First-principles data

Formula	Symmetry	System	Method	Remark	Formation energy [eV]
CaCuIn4	P21/m	neutral In-on-Cu antisite, 24-atom cell, from the pure elements	r2SCAN meta-GGA	-	0.94
Bi2Sb4SeTe8	P3m1	neutral Sb-on-Te antisite (site 3 of 8), 45-atom cell, from the pure elements	r²SCAN+D3(BJ)	-	1.05
Ta₃WSe₈	Cm, no. 8	neutral vacancy on the Se sublattice (site 4 of 8), 36-atom supercell, referenced to the pure elements	optB88-vdW	doubtful: it includes the strain energy of another functional's geometry	2.44
Ti3VPdSi3	Pm	neutral V-on-Pd antisite, 32-atom cell, from the pure elements	r2SCAN meta-GGA	-	0.02
Mg₂SnZnO₄	Pm, no. 6	neutral Sn-on-Mg antisite defect (site 1 of 2), 32-atom supercell, referenced to the pure elements	MACE-MPA-0 (machine-learned potential)	-	3.14
TlMo₂O₂Cl₇	P1̄, no. 2	neutral Tl-on-Mo antisite defect (5-fold site), 24-atom supercell, referenced to the pure elements	HSE06 hybrid DFT	doubtful: it includes the strain energy of another functional's geometry	6.23
Ba2Ag3In6	P31m	neutral In vacancy (4-fold site), 33-atom cell, from the pure elements	r2SCAN meta-GGA	-	1.28
double perovskite strontium gallium tantalate	Fm3̄m, no. 225	neutral vacancy on the O sublattice, 40-atom supercell, referenced to the pure elements	DFT (PBEsol)	-	5.39
BaAlBO₃F₂	P6₃/m, no. 176	neutral Al-on-Ba antisite defect, 48-atom supercell, referenced to the pure elements	DFT (PBEsol)	-	5.92
SrVNiAs2	I-4m2	neutral V vacancy, 25-atom cell, from the pure elements	PET-OMat-S (machine-learned potential)	-	0.38
Zr₈N₇	C2/m, no. 12	neutral N interstitial, Zr-rich case, periodic cell with 30 atoms	r2SCAN meta-GGA	-	0.58
Pb₃Zn₂S₅	Cm, no. 8	neutral vacancy on the S sublattice (site 1 of 5), 30-atom supercell, referenced to the pure elements	DFT (PBEsol)	-	3.31
NbRhPtPd	I-4m2	neutral Nb-on-Pd antisite, 32-atom cell, from the pure elements	PET-OMat-S (machine-learned potential)	-	-0.11
antimony phosphide	P1̄, no. 2	neutral vacancy on the Sb sublattice, P-rich case, periodic cell with 36 atoms	HSE06+D3(BJ)	doubtful: it includes the strain energy of another functional's geometry	1.06
Ba₃MgTaNbO₉	P3m1, no. 156	neutral vacancy on the Ba sublattice (site 1 of 3), 30-atom supercell, referenced to the pure elements	r2SCAN meta-GGA	-	10.01
CaPd₄Ga₂Al	R3̄m, no. 166	neutral vacancy on the Pd sublattice (14-fold site), 32-atom supercell, referenced to the pure elements	vdW-DF-cx	doubtful: it includes the strain energy of another functional's geometry	1.79